{"compound": "Pr₂Ni₁₂Ge₇", "space_group": "P6̄, hexagonal", "method": "DFT-r2SCAN", "E_form [eV/atom]": -0.4}
{"compound": "Pb3SiO5", "space_group": "P21", "method": "DFT-HSE06", "E_form [eV/atom]": -1.7}
{"compound": "Mg₂ZrTl", "space_group": "P4/mmm, tetragonal", "method": "DFT-r2SCAN", "ρ_calc [g cm⁻³]": 6.62, "energy relative to competing phases [meV/atom]": -37, "cohesive energy per atom [eV/atom]": 2.95, "DOS at the Fermi level [per eV per atom]": 0.40}
{"compound": "ordered Cd₀.₅Zn₀.₅S", "space_group": "P4̄m2, tetragonal", "method": "G0W0 with spin-orbit coupling", "calculated band gap Eg [eV]": 2.8}
{"compound": "beta-Ge₃N₄", "space_group": "P6₃/m, hexagonal", "system": "start: r²SCAN", "method": "GW (G₀W₀@r2SCAN)", "calculated band gap Eg [eV]": 4.1}
{"compound": "alacranite (As₈S₉)", "system": "sodium at an interstitial site", "method": "the study of a defect (r2SCAN+rVV10, against HSE06's band edges)", "ΔHf of the defect at EF = E_VBM + Eg/2 in its most favorable growth limit [eV]": 0.75, "formation energy of the interstitial with the Fermi level at midgap, referenced to the pure element [eV]": -1.59}
{"compound": "Sc₂ZrOs₂Cd", "space_group": "P3̄m1, trigonal", "method": "DFT-r2SCAN", "calculated band gap Eg [eV]": 0.0}
{"compound": "Sr₂Ti₆O₁₃", "space_group": "C2/m, monoclinic", "method": "DFT-r2SCAN", "site magnetic moment (max.) [μ_B]": 0.26, "magnetization [T]": 0.00, "magnetic energy difference ΔE = E_other − EFM (lowest-energy other order) [meV per magnetic atom]": -21}
{"compound": "SrNi₅P₂", "space_group": "Immm, orthorhombic", "method": "DFT-r2SCAN", "remark": "the magnetic order is undecided", "site magnetic moment (max.) [μ_B]": 0.14, "magnetization [T]": 0.05, "Fermi-level spin polarization magnitude [%]": 15, "magnetic energy difference ΔE = E_other − EFM (lowest-energy other order) [meV per magnetic atom]": 1}
{"compound": "Ag₂Ga₂Te₃Se", "space_group": "C2, monoclinic", "method": "r2SCAN+rVV10", "ρ_calc [g cm⁻³]": 5.92, "energy relative to competing phases [meV/atom]": 9, "cohesive energy per atom [eV/atom]": 3.17}
{"compound": "Zr3Fe4Ge4", "space_group": "Immm", "method": "DFT-r2SCAN", "magnetization M [μ_B/atom]": 0.0}
{"compound": "InAsTe3", "space_group": "R3m", "method": "r2SCAN+rVV10", "average volume per atom [Å3/atom]": 33}
{"compound": "ZrCoAs(112) slab", "space_group": "Pnma, orthorhombic", "method": "DFT-r2SCAN", "WF [eV]": 4.0}
{"compound": "geikielite (MgTiO3)", "space_group": "R-3", "method": "DD-RSH-CAM", "calculated band gap Eg [eV]": 6.7, "experiment": "band gap 3.7 eV (geikielite)"}
{"compound": "CuHg₂GaTe₄", "space_group": "I4̄2m, tetragonal", "method": "DFT-HSE06", "calculated minimum direct band gap [eV]": 0.53, "bandgap calculated with spin–orbit coupling (SOC) [eV]": 0.25}
{"compound": "Ba₃Er₂O₅Cl₂", "space_group": "I4/mmm, tetragonal", "method": "DFT-r2SCAN", "E_form [eV/atom]": -3.4}